[DFT-PBEsol] uncharged 180° domain wall in an NbOI2-type monolayer of NbOBr2, at +4% strain along the metal-oxygen chain axis with the other axis held, started within a pair of chains, two walls per 4 cells (remark: not checked against measurements; the wall may be at a saddle, and functionals differ widely): DW energy E_DW (negative if the striped state is preferred) = 2.58 meV/Å, wall width (from the steepest gradient between rows) = 3.0 Å, maximum polar displacement within a domain as a fraction of the single-domain value = 1